## triclinic MoNCl$_{3}$ (molybdenum nitride trichloride) (P$\bar{1}$), neutral molybdenum vacancy (VMo) (site 2 of 2), 40-atom cell, from the pure elements
r²SCAN+rVV10 results
formation energy: 7.62 eV

## trigonal RbAgSiF$_{6}$ (P312), neutral rubidium self-interstitial ($\mathrm{Rb_{i}}$), 27-atom cell, from the pure elements
vdW-DF3-opt1 results
remark: doubtful: it includes the strain energy of another functional's geometry
formation energy: -1.10 eV

## TiV4Cr (C2/m), neutral Ti vacancy, 24-atom cell, from the pure elements
PET-OMat-S (machine-learned potential) results
remark: doubtful
formation energy: 2.21 eV

## monoclinic Mg$_{3}$CdSn$_{2}$O$_{8}$ (C2/m), neutral tin vacancy (VSn), 28-atom cell, from the pure elements
LDA results
remark: doubtful: it includes the strain energy of another functional's geometry
formation energy: 10.68 eV

## trigonal Hf$_{3}$Zr$_{3}$VBi$_{2}$ (P31m), neutral zirconium on the bismuth site ($\mathrm{Zr_{Bi}}$), 27-atom cell, from the pure elements
PBEsol results
formation energy: 2.24 eV

## triclinic Y$_{6}$As$_{2}$PTe$_{3}$ (P$\bar{1}$), neutral phosphorus self-interstitial ($\mathrm{P_{i}}$), 36-atom cell, from the pure elements
r2SCAN results
formation energy: 1.59 eV

## cubic ZrMoZn$_{4}$ (F$\bar{4}$3m), neutral zinc on the zirconium site (ZnZr), 24-atom cell, from the pure elements
PBEsol results
formation energy: 2.82 eV

## rhombohedral HfGe$_{3}$Si$_{2}$N$_{8}$ (R3m), neutral nitrogen vacancy (VN) (next to 2 Ge and 2 Si), 28-atom cell, from the pure elements
LDA results
remark: doubtful: it includes the strain energy of another functional's geometry
formation energy: 4.10 eV

## orthorhombic Sr$_{3}$Pd$_{4}$Sb$_{4}$ (Immm), neutral strontium self-interstitial ($\mathrm{Sr_{i}}$), 33-atom cell, from the pure elements
MS-PBEl results
remark: doubtful: it includes the strain energy of another functional's geometry
formation energy: 1.63 eV

## V2CoAl (I4/mmm), neutral V vacancy (next to 4 Al, 2 Co and 8 V), 32-atom cell, from the pure elements
r2SCAN results
remark: doubtful
formation energy: 2.57 eV

## Mg2CrCo3S8 (R-3m), neutral Mg vacancy, 28-atom cell, from the pure elements
r2SCAN results
remark: not the ground state
formation energy: 4.28 eV

## Ag3CuIn8 (P422), neutral Cu-on-Ag antisite (site 1 of 3), 24-atom cell, from the pure elements
BEEF-vdW results
remark: doubtful: it includes the strain energy of another functional's geometry
formation energy: -0.21 eV

## trigonal Ba$_{3}$Ti$_{2}$MnO$_{9}$ (P$\bar{3}$m1), neutral barium vacancy (VBa) (site 1 of 2), 45-atom cell, from the pure elements
PBEsol results
formation energy: 8.45 eV

## tetragonal Pd$_{2}$AgSn (P4/mmm), neutral silver vacancy (VAg), 32-atom cell, from the pure elements
PBEsol results
formation energy: 0.70 eV

## orthorhombic Au$_{2}$Ag (Pnma), neutral silver on the gold site (AgAu) (site 2 of 2), 24-atom cell, Au-rich
r2SCAN results
formation energy: 0.14 eV

## tetragonal Tl$_{6}$SI$_{4}$ (P4/mnc), neutral thallium vacancy (VTl) (site 2 of 2), 44-atom cell, from the pure elements
PBEsol results
formation energy: 1.56 eV

## NiSb2 (Pa-3), neutral Sb vacancy, 24-atom cell, Ni-rich
r2SCAN results
formation energy: 1.83 eV

## Ra2MgSb2 (Ibam), neutral Sb interstitial, 30-atom cell, from the pure elements
TPSS results
remark: doubtful: it includes the strain energy of another functional's geometry
formation energy: 1.72 eV

## triclinic Ba$_{2}$HgPSb (P$\bar{1}$), neutral phosphorus vacancy (VP), 30-atom cell, from the pure elements
WC results
remark: doubtful: it includes the strain energy of another functional's geometry
formation energy: 2.13 eV

## In3GaAl3P7 (Cm), neutral In-on-Al antisite (site 2 of 3), 42-atom cell, from the pure elements
PBEsol results
remark: doubtful: it relaxed to a cell whose proportions differ from the given one's by over 8%
formation energy: 0.66 eV

## orthorhombic Ba$_{4}$SeTe$_{3}$ (Cmmm), neutral hydrogen interstitial ($\mathrm{H_{i}}$), 32-atom cell, from the pure elements
PBEsol results
remark: doubtful
formation energy: 1.40 eV

## perovskite LiNiH$_{3}$, neutral nickel vacancy (VNi), 40-atom cell, from the pure elements
r2SCAN results
formation energy: 0.65 eV

## Rb3KAg2P2 (Pm), neutral K-on-Rb antisite (site 1 of 3), 32-atom cell, from the pure elements
BEEF-vdW results
remark: doubtful: it includes the strain energy of another functional's geometry
formation energy: -0.10 eV

## monoclinic RuCu$_{2}$O$_{5}$ (C2/m), neutral oxygen vacancy (VO) (1-fold site), 32-atom cell, from the pure elements
PBEsol results
formation energy: 2.21 eV

## orthorhombic CrIn$_{2}$Se$_{4}$ (Imma), neutral indium on the selenium site (InSe) (next to 2 Cr and 2 In), 28-atom cell, from the pure elements
r2SCAN results
formation energy: 2.11 eV

## orthorhombic Ta$_{3}$W$_{3}$Mo$_{2}$ (Amm2), neutral tantalum vacancy (VTa) (next to 2 Mo, 2 Ta and 4 W), 32-atom cell, from the pure elements
PET-MAD-S 1.6 (machine-learned potential) results
formation energy: 3.79 eV

## cubic PdGeTe (P2$_{1}$3), neutral germanium on the tellurium site (GeTe), 24-atom cell, from the pure elements
r²SCAN+rVV10 results
remark: doubtful: it includes the strain energy of another functional's geometry
formation energy: 1.03 eV

## tetragonal Mg$_{4}$Rh$_{5}$Zn (P4/mmm), neutral zinc vacancy (VZn), 40-atom cell, from the pure elements
PBEsol results
formation energy: 3.13 eV

## tetragonal Ba$_{2}$TiRuO$_{6}$ (P4/mmm), neutral titanium on the barium site (TiBa), 30-atom cell, from the pure elements
MACE-MPA-0 (machine-learned potential) results
formation energy: 1.48 eV

## monoclinic MgZnO$_{2}$ (P2/m), neutral fluorine interstitial ($\mathrm{F_{i}}$), 32-atom cell, from the pure elements
PBEsol results
formation energy: 2.30 eV

## monoclinic TiPtS$_{2}$Se$_{2}$ (Pm), neutral lithium interstitial ($\mathrm{Li_{i}}$), 24-atom cell, from the pure elements
LDA results
remark: doubtful: it includes the strain energy of another functional's geometry
formation energy: -1.72 eV

## triclinic Zr$_{5}$V$_{2}$C$_{2}$N$_{5}$ (P1), neutral nitrogen vacancy ($\mathrm{Vac_{N}}$) (site 3 of 5), 28-atom cell, from the pure elements
SevenNet-l3i5 (machine-learned potential) results
formation energy: 3.10 eV